First-principles data

bond-breaking step RhH(PF3)4* → Rh(PF3)4* + hydrogen adatom on rhodium (111) with a preadsorbed CO density of 5.7 nm⁻², A = 1.57 nm² by harmonic transition-state theory on optB88-vdW//rev-vdW-DF2 (remark: the same calculation in rev-vdW-DF2 missed its lab check on clean surfaces' barriers; may be too fast, as any rise to the separated fragments isn't counted) -> log10(k_1/s⁻¹), forward step, T = 200 °C 10.9, log10(k_1/s⁻¹), forward step, T = 300 °C 11.3, log10(k_1/s⁻¹), forward step, T = 400 °C 11.5
bond-breaking step H2O* → OH* + hydrogen adatom on molybdenum (321) with a preadsorbed C6H6 density of 1.2 nm⁻², A = 1.67 nm² by harmonic transition-state theory on RPBE//rev-vdW-DF2 -> log10(k_1/s⁻¹), forward step, T = 200 °C 7.8, log10(k_1/s⁻¹), forward step, T = 300 °C 8.6, log10(k_1/s⁻¹), forward step, T = 400 °C 9.3, base-10 logarithm of the per-site reverse rate constant in s⁻¹ at 300 °C and unit coverages -4.8
formation of N(CH3)2* and SiH3* from SiH3N(CH3)2* on the Co/Si-terminated (100) facet of CoSi already carrying 13.7 Si adatoms per nm², A = 1.17 nm² by harmonic transition-state theory on r2SCAN+rVV10//rev-vdW-DF2 (remark: the same calculation in rev-vdW-DF2 missed its lab check on clean surfaces' barriers; the slab's lower magnetic state isn't used; may be too fast, as any rise to the separated fragments isn't counted) -> log10(k_1/s⁻¹), forward step, T = 200 °C 8.0, log10(k_1/s⁻¹), forward step, T = 300 °C 8.8, log10(k_1/s⁻¹), forward step, T = 400 °C 9.3, log10 of the probability of reaction per surface impingement from the gas at 300 °C -0.6
reaction RuCl4* + H* → RuCl3* + HCl* on the Al/Ru-terminated RuAl(110) surface by harmonic transition-state theory on r2SCAN+rVV10//rev-vdW-DF2 (remark: the same calculation in rev-vdW-DF2 missed its lab check on barriers; the energy of spin polarization is rev-vdW-DF2's; only an estimate, as no saddle converged; the slab's lower magnetic state isn't used) -> log10 of the forward rate constant in s⁻¹ at 200 °C, per site at unit coverages -12.3, log10 of the forward rate constant in s⁻¹ at 300 °C, per site at unit coverages -7.4, log10 of the forward rate constant in s⁻¹ at 400 °C, per site at unit coverages -3.9, base-10 logarithm of the per-site reverse rate constant in s⁻¹ at 300 °C and unit coverages 9.7
Al(CH2CHCH2)Cl2* → AlCl2* + CH2CHCH2* on Al-terminated NiAl(100) by harmonic transition-state theory on rev-vdW-DF2 (remark: this method missed its lab check on barriers) -> log10(k_1/s⁻¹), forward step, T = 200 °C 11.4, log10(k_1/s⁻¹), forward step, T = 300 °C 11.6, log10(k_1/s⁻¹), forward step, T = 400 °C 11.8, base-10 logarithm of the per-site reverse rate constant in s⁻¹ at 300 °C and unit coverages 8.0, log10 of the probability of reaction per surface impingement from the gas at 300 °C 0.0
CH3CH(CH3)NCHCNCH(CH3)CH3(a) → CH3CH(CH3)NCHCNC(CH3)CH3(a) + H(a) on CoSi2(110)-Co/Si by harmonic transition-state theory on optB88-vdW//rev-vdW-DF2 (remark: the same calculation in rev-vdW-DF2 missed its lab check on barriers) -> log10(k_1/s⁻¹), forward step, T = 200 °C 2.2, log10(k_1/s⁻¹), forward step, T = 300 °C 4.0, log10(k_1/s⁻¹), forward step, T = 400 °C 5.3, base-10 logarithm of the per-site reverse rate constant in s⁻¹ at 300 °C and unit coverages 7.1
reaction TiCpCl3* + Si* → TiCpCl2* + SiCl* on Si-terminated C54-TiSi2(111) precovered with 8.8 Si per nm², A = 1.82 nm² by harmonic transition-state theory on optB88-vdW//rev-vdW-DF2 (remark: the same calculation in rev-vdW-DF2 missed its lab check on clean surfaces' barriers; the saddle has no imaginary mode on a rigid slab; the surface itself rearranges; the search may have missed a lower arrangement of the layer; may be too fast, as any rise to the separated fragments isn't counted) -> log10 of the forward rate constant in s⁻¹ at 200 °C, per site at unit coverages -1.7, log10 of the forward rate constant in s⁻¹ at 300 °C, per site at unit coverages 0.6, log10 of the forward rate constant in s⁻¹ at 400 °C, per site at unit coverages 2.2
decomposition of adsorbed Hf(CH3O)(CH3) to adsorbed Hf(CH3) and adsorbed CH3O on Hf/N-terminated HfN(100) by harmonic transition-state theory on RPBE//rev-vdW-DF2 -> log10(k_1/s⁻¹), forward step, T = 200 °C -5.2, log10(k_1/s⁻¹), forward step, T = 300 °C -2.2, log10(k_1/s⁻¹), forward step, T = 400 °C -0.1, base-10 logarithm of the per-site reverse rate constant in s⁻¹ at 300 °C and unit coverages 4.7